{"compound": "Zr2Co", "space_group": "I4/mcm", "method": "r2SCAN meta-GGA", "net magnetic moment [μB per atom]": 0.00}
{"compound": "ThAl12", "space_group": "I4/mmm, #139", "method": "r2SCAN meta-GGA", "net magnetic moment [μB per atom]": 0.00}
{"compound": "Y4TaN5", "space_group": "I4, #79", "method": "r²SCAN+rVV10", "net magnetic moment [μB per atom]": 0.00}
{"compound": "CsFe(SO4)2", "space_group": "P-3", "method": "r²SCAN+U", "net magnetic moment [μB per atom]": 0.00}
{"compound": "Mg8Al15OsO32", "space_group": "R-3m, #166", "method": "r2SCAN meta-GGA", "remark": "the magnetic order is undecided", "net magnetic moment [μB per atom]": 0.02}
{"compound": "Co12Ni17", "space_group": "I-43m, #217", "method": "r2SCAN meta-GGA", "net magnetic moment [μB per atom]": 1.18}
{"compound": "Tm3Ir2Cd", "space_group": "P4/mmm", "method": "r2SCAN meta-GGA", "remark": "4f moments left out", "net magnetic moment [μB per atom]": 0.00}
{"compound": "HoTaO4", "space_group": "P2/c, #13", "method": "r2SCAN meta-GGA", "remark": "4f moments left out", "net magnetic moment [μB per atom]": 0.00}
{"compound": "Li4Co3Mn(PO4)4", "space_group": "Pm", "method": "r²SCAN+U", "net magnetic moment [μB per atom]": 0.07}
{"compound": "DyIr2Si2", "space_group": "P4/nmm, #129", "method": "r2SCAN meta-GGA", "remark": "4f moments left out", "net magnetic moment [μB per atom]": 0.00}
{"compound": "Hf5Hg3", "space_group": "I4/mcm, #140", "method": "r2SCAN meta-GGA", "remark": "the magnetic order is undecided", "net magnetic moment [μB per atom]": 0.25}
{"compound": "BiSc4Se3", "space_group": "Pmmm, #47", "method": "r2SCAN meta-GGA", "net magnetic moment [μB per atom]": 0.00}
{"compound": "Mn3Al4", "space_group": "Immm, #71", "method": "r2SCAN meta-GGA", "remark": "the magnetic order is undecided", "net magnetic moment [μB per atom]": 0.00}
{"compound": "Mn2Al", "space_group": "I4/mmm, #139", "method": "r²SCAN+rVV10", "net magnetic moment [μB per atom]": 0.00}
{"compound": "Ti7W6O30", "space_group": "P3, #143", "method": "r2SCAN meta-GGA", "remark": "the magnetic order is undecided", "net magnetic moment [μB per atom]": 0.04}
{"compound": "Ta2Se", "space_group": "C2/m, #12", "method": "r2SCAN meta-GGA", "net magnetic moment [μB per atom]": 0.00}
{"compound": "HfRhGa2", "space_group": "I4mm, #107", "method": "r2SCAN meta-GGA", "net magnetic moment [μB per atom]": 0.00}
{"compound": "GeS2", "space_group": "P21/c", "method": "rev-vdW-DF2", "net magnetic moment [μB per atom]": 0.00}
{"compound": "Nd5Ga3", "space_group": "I4/mcm, #140", "method": "r2SCAN meta-GGA", "remark": "4f moments left out; the magnetic order is undecided", "net magnetic moment [μB per atom]": 0.15}
{"compound": "Rh2ZnAl", "space_group": "P4/mmm", "method": "r2SCAN meta-GGA", "net magnetic moment [μB per atom]": 0.00}
{"compound": "Ba2CdTe3", "space_group": "Pnma, #62", "method": "r²SCANh", "net magnetic moment [μB per atom]": 0.00}
{"compound": "Y4CS3", "space_group": "R-3m, #166", "method": "r²SCAN+rVV10", "net magnetic moment [μB per atom]": 0.00}
{"compound": "Lu15BiZr16O56", "space_group": "C2, #5", "method": "r2SCAN meta-GGA", "net magnetic moment [μB per atom]": 0.00}
{"compound": "CrGeSbO6", "space_group": "P4_2nm, #102", "method": "r²SCAN+U", "net magnetic moment [μB per atom]": 0.00}
{"compound": "Al10Ge2O19", "space_group": "P1, #1", "method": "r2SCAN meta-GGA", "net magnetic moment [μB per atom]": 0.00}
{"compound": "BiZr4Te3", "space_group": "Pmmn", "method": "r2SCAN meta-GGA", "net magnetic moment [μB per atom]": 0.00}
{"compound": "ordered Bi2Ge0.25Si1.75O7", "space_group": "Cm, #8", "method": "r²SCANh", "net magnetic moment [μB per atom]": 0.00}
{"compound": "Li3Au", "space_group": "Fm-3m", "method": "r²SCAN+rVV10", "net magnetic moment [μB per atom]": 0.00}
{"compound": "La3Cu2In3", "space_group": "C2/m, #12", "method": "r²SCAN+rVV10", "net magnetic moment [μB per atom]": 0.00}
{"compound": "SnO2", "space_group": "P3221", "method": "r2SCAN meta-GGA", "net magnetic moment [μB per atom]": 0.00}
{"compound": "YAgIn2", "space_group": "I4/mmm", "method": "r²SCAN+rVV10", "net magnetic moment [μB per atom]": 0.00}
{"compound": "Sc6Ru5In", "space_group": "Immm", "method": "r2SCAN meta-GGA", "net magnetic moment [μB per atom]": 0.00}